Computed values

neutral complex [VF<sub>2</sub>(H<sub>2</sub>O)<sub>4</sub>] in water, spin-3/2 octahedral complex by B3LYP-D4/C-PCM with no outer waters → V–F bond length 2.026 Å, shortest vanadium–water bond length 2.205 Å, longest V–O(aqua) distance 2.218 Å
[VOF<sub>2</sub>(H<sub>2</sub>O)<sub>3</sub>]⁺ dissolved in water, six-coordinate, distorted octahedral, singlet spin state by B3LYP-D4/C-PCM with no outer waters → V–F bond length 1.757 Å, length of the terminal V–oxo bond 1.557 Å, shortest vanadium–water bond length 2.065 Å, longest V–O(aqua) distance 2.247 Å